Calculated properties

Q: What does DFT (LDA) give for orthorhombic ordered PbS0.25Se0.75 in Pmm2, #25 (remark: doubtful: the gap is so narrow that the bands may be inverted)?
A: The direction-averaged hole mass mh (harmonic mean) is 0.112 m₀.

Task: estimate the DFT-PBE result for monoclinic Al6P2As3Sb in Cm, #8 (in the unit cell of Ga6P2As3Sb) (remark: doubtful).
Answer: direction-averaged hole mass mh (harmonic mean) 0.289 m₀

Task: estimate the PBEsol+D3(BJ) result for trigonal MgCdHgSe3 in P3m1, #156 (under biaxial strain of +1.6% in the (11-20) plane) (remark: doubtful: the gap is so narrow that the bands may be inverted).
Answer: direction-averaged hole mass mh (harmonic mean) 0.124 m₀

Task: estimate the WC result for monoclinic yttrium orthotantalate in P21, #4 (under biaxial strain of +2% in the (001) plane).
Answer: direction-averaged hole mass mh (harmonic mean) 2.377 m₀

Q: What does MS2 give for monoclinic Ga2AlBAs4 in Pm, #6 (uniaxially strained by -1.5% along [100])?
A: The direction-averaged hole mass mh (harmonic mean) is 0.179 m₀.

Q: What does r²SCAN+rVV10 give for BaSnS2 in P21/c?
A: The direction-averaged hole mass mh (harmonic mean) is 0.493 m₀.

Task: estimate the DFT-PBE result for orthorhombic SnGeSi2O8 in Cmmm, #65 (under biaxial strain of +1.6% in the (001) plane).
Answer: direction-averaged hole mass mh (harmonic mean) 1.442 m₀, strain-induced change in total energy 5.174 meV atom⁻¹ and direction-averaged in-plane stress σip (positive for tension) 5.466 GPa

Q: What does DFT-PBEsol give for Sr6GaP5 in P63/mcm?
A: The direction-averaged hole mass mh (harmonic mean) is 0.902 m₀.

Q: What does DFT-PBEsol give for rhombohedral YSc2InN4 in R-3m, #166 (uniaxially strained by -3.6% along [0001])?
A: The direction-averaged hole mass mh (harmonic mean) is 0.587 m₀, the strain-induced change in total energy is 16.50 meV atom⁻¹ and the σ (uniaxial, tension positive) is -11.54 GPa.

Task: estimate the PBEsol+SOC result for hexagonal ordered W0.5Mo0.5S2 in P-6m2, #187 (under biaxial strain of +1.2% in the (0001) plane).
Answer: direction-averaged hole mass mh (harmonic mean) 0.626 m₀

Q: What does DFT-PBEsol give for Hf3Ti3N4O6 in Cm (+1.2% biaxial strain in the (001) plane) (remark: doubtful)?
A: The direction-averaged hole mass mh (harmonic mean) is 1.694 m₀.

Task: estimate the DFT-r2SCAN result for SnWO5 in Pm (+2.4% uniaxial strain along [001]).
Answer: direction-averaged hole mass mh (harmonic mean) 2.215 m₀

Q: What does DFT-r2SCAN give for wurtzite carborundum (uniaxially strained by -1% along [0001])?
A: The direction-averaged hole mass mh (harmonic mean) is 0.595 m₀, the strain-induced change in total energy is 1.894 meV atom⁻¹ and the σ (uniaxial, tension positive) is -5.800 GPa.
In experiments on unstrained SiC (α, hexagonal, P63mc), the hole mass is 1 m_e.

Task: estimate the PBE+D3(BJ) result for monoclinic WMoS2Se2 in Pm, #6.
Answer: direction-averaged hole mass mh (harmonic mean) 0.826 m₀

Task: estimate the DFT-PBE result for monoclinic Al6AsP2Sb3 in Cm, #8 (uniaxially strained by -0.8% along [001]).
Answer: direction-averaged hole mass mh (harmonic mean) 0.214 m₀, strain-induced change in total energy 0.452 meV atom⁻¹ and σ (uniaxial, tension positive) -0.725 GPa

Q: What does DFT-PBEsol give for SiGeO4 in P21/c?
A: The direction-averaged hole mass mh (harmonic mean) is 1.310 m₀.

Task: estimate the DFT-PBE result for tetragonal scandium orthotantalate in P-4m2, #115.
Answer: direction-averaged hole mass mh (harmonic mean) 1.245 m₀

Q: What does DFT-PBE give for Pb5STe4 in I4/mmm (+3.38% shear strain between [001] and [100])?
A: The direction-averaged hole mass mh (harmonic mean) is 0.130 m₀, the strain-induced change in total energy is 1.626 meV atom⁻¹ and the stress in shear is 0.457 GPa.

Task: estimate the optB88-vdW result for orthorhombic InAl6Sb5As2 in Imm2, #44.
Answer: direction-averaged hole mass mh (harmonic mean) 0.170 m₀

Q: What does mBJ give for Mg2CdZn2O5 in R3m (-3% uniaxial strain along [0001])?
A: The direction-averaged hole mass mh (harmonic mean) is 1.324 m₀.

Q: What does revTPSS give for trigonal YInN2 in P3m1, #156 (remark: doubtful)?
A: The direction-averaged hole mass mh (harmonic mean) is 0.450 m₀.

Task: estimate the AM05 result for trigonal TiSiC2 in P3m1, #156.
Answer: direction-averaged hole mass mh (harmonic mean) 1.223 m₀

Task: estimate the DFT-PBEsol result for trigonal magnesium germanium nitride in P3m1, #156 (under biaxial strain of -2% in the (0001) plane) (remark: doubtful).
Answer: direction-averaged hole mass mh (harmonic mean) 0.496 m₀

Task: estimate the DFT-r2SCAN result for Na4SnS4 in P-421c (-1% uniaxial strain along [110]).
Answer: direction-averaged hole mass mh (harmonic mean) 1.091 m₀

Q: What does PBE+D3(BJ) give for tetragonal CdSn2ZnO4 in P4mm, #99?
A: The direction-averaged hole mass mh (harmonic mean) is 0.681 m₀.

Task: estimate the DFT-PBEsol result for orthorhombic CdHgZnTe3 in Imm2, #44 (remark: doubtful: the gap is so narrow that the bands may be inverted).
Answer: direction-averaged hole mass mh (harmonic mean) 0.070 m₀

Q: What does DFT-PBEsol give for monoclinic YIn2N3 in C2/c, #15 (remark: doubtful)?
A: The direction-averaged hole mass mh (harmonic mean) is 0.605 m₀.

Task: estimate the DFT-PBE result for monoclinic LuScTa2O8 in P2, #3 (uniaxially strained by +1.5% along [001]).
Answer: direction-averaged hole mass mh (harmonic mean) 2.362 m₀, strain-induced change in total energy 1.630 meV atom⁻¹ and σ (uniaxial, tension positive) 3.010 GPa

Task: estimate the rev-vdW-DF2 result for PbSeO3 in P21/m (+1% uniaxial strain along [100]).
Answer: direction-averaged hole mass mh (harmonic mean) 2.101 m₀, strain-induced change in total energy 0.249 meV atom⁻¹ and σ (uniaxial, tension positive) 0.615 GPa

Task: estimate the GLLB-SC result for GeBi3SbTe7 in P3m1.
Answer: direction-averaged hole mass mh (harmonic mean) 0.176 m₀

Task: estimate the DFT-PBE result for Ga2AlP2As in P3m1 (-1.2% biaxial strain in the (0001) plane).
Answer: direction-averaged hole mass mh (harmonic mean) 0.219 m₀, strain-induced change in total energy 3.410 meV atom⁻¹ and direction-averaged in-plane stress σip (positive for tension) -2.135 GPa

Task: estimate the DFT-PBEsol result for trigonal ScTlMo2O8 in P-3m1, #164 (uniaxially strained by -2.4% along [0001]).
Answer: direction-averaged hole mass mh (harmonic mean) 1.171 m₀, strain-induced change in total energy 1.523 meV atom⁻¹ and σ (uniaxial, tension positive) -0.859 GPa